Calculations on the reaction O-[C4H12NSi]* + MoCp2H2 → O-MoH(C5H5)2* + [C4H12NSi]H (MoCp2H2 = bis(cyclopentadienyl)dihydridomolybdenum) at a full inhibitor layer of bis(dimethylamino)dimethylsilane (bound by SiMe2(NMe2)2 + H* → SiC4H12N* + C2H7N; 2.1 per nm²) on amorphous SiO2 film surface with an areal OH density of 4.1/nm² (surface cell area 1.45 nm², p = 10 Pa) with transition-state theory on r2SCAN+rVV10 (remark: not checked against measurements; from a constrained structure, not a true saddle; one patch of a glass that a learned potential made; the slab has a lower form; with estimated vibrations) yield a log10 of net reaction events per site per second at 150 °C, disregarding competing reactions of -38.4, a log10 of net reaction events per site per second at 250 °C, disregarding competing reactions of -31.1 and a log10 of net reaction events per site per second at 350 °C, disregarding competing reactions of -26.2.